Computed values

With LAK with a full core hole on r2SCAN geometries, we obtain for an O atom (neighbours Ga at 1.96 Å (which has 4 O), Ga at 1.97 Å (4 O), In at 2.18 Å (5 O), In at 2.38 Å (6 O); 2.25 Å from the defect) at an O vacancy (charge +2; the missing O was bonded to 1 In and 2 Ga; nearest metals Ga at 2.1 Å, In at 2.3 Å, Ga at 3.1 Å, Ga at 3.5 Å and In at 3.6 Å) in amorphous InGaO_x (In/Ga = 1/5) (1 eV broadening, energy scale calibrated to ZnO's measured peak) (remark: such values missed their lab check; a learned potential made the glass) an O K-edge XANES onset energy at σ = 0.25 Mb of 532.59 eV, an absorption-weighted mean photon energy ⟨E⟩ at the O K edge from 528 to 548 eV of 538.32 eV, an O K-edge NEXAFS peak position (1st of 4) of 533.9 eV, an absorption peak position E_peak at the O K edge (peak 2 of 4) of 536.8 eV, an energy of the 3rd of 4 peaks in the O K-edge XAS spectrum of 540.7 eV and a photon energy of the 4th of 4 absorption maxima at the oxygen K edge of 544.8 eV. With LAK with a full core hole on r2SCAN geometries, we obtain for an O atom (neighbours Ga at 1.91 Å (which has 5 O), In at 2.14 Å (5 O), In at 2.16 Å (5 O)) in amorphous InGaO_x (In/Ga = 1/2) (defect-free, quenched sample 5, 1 eV broadening, energy scale calibrated to ZnO's measured peak) (remark: such values missed their lab check; a learned potential made the glass) an O K-edge XANES onset energy at σ = 0.25 Mb of 531.56 eV, an absorption-weighted mean photon energy ⟨E⟩ at the O K edge from 528 to 548 eV of 538.19 eV, an O K-edge NEXAFS peak position (1st of 2) of 533.3 eV and an absorption peak position E_peak at the O K edge (peak 2 of 2) of 536.0 eV. With LAK with a full core hole on r2SCAN geometries, we obtain for an O atom (neighbours Ga at 1.85 Å (which has 5 O), Zn at 1.97 Å (4 O), In at 2.20 Å (6 O), In at 2.58 Å (6 O)) in amorphous indium gallium zinc oxide with an atomic ratio of In:Ga:Zn = 2:1:2 (defect-free, quenched sample 6, 1 eV broadening, energy scale calibrated to ZnO's measured peak) (remark: such values missed their lab check; a learned potential made the glass) an O K-edge XANES onset energy at σ = 0.25 Mb of 532.05 eV, an absorption-weighted mean photon energy ⟨E⟩ at the O K edge from 528 to 548 eV of 538.60 eV, an O K-edge NEXAFS peak position (1st of 3) of 534.1 eV, an absorption peak position E_peak at the O K edge (peak 2 of 3) of 537.8 eV and an energy of the 3rd of 3 peaks in the O K-edge XAS spectrum of 542.6 eV. With r2SCAN with half a core hole, we obtain for an O atom (neighbours Ga at 1.84 Å (which has 4 O), Zn at 2.05 Å (4 O), Zn at 2.14 Å (4 O), Zn at 2.21 Å (5 O)) in amorphous InGaZnO4 with a low mass density of 5.53 g cm⁻³ (defect-free, quenched sample 5, 1 eV broadening, energy scale calibrated to ZnO's measured peak) (remark: such values missed their lab check; a learned potential made the glass) an O K-edge XANES onset energy at σ = 0.25 Mb of 531.70 eV, an absorption-weighted mean photon energy ⟨E⟩ at the O K edge from 528 to 548 eV of 538.65 eV, an O K-edge NEXAFS peak position (1st of 3) of 534.6 eV, an absorption peak position E_peak at the O K edge (peak 2 of 3) of 536.3 eV and an energy of the 3rd of 3 peaks in the O K-edge XAS spectrum of 538.8 eV.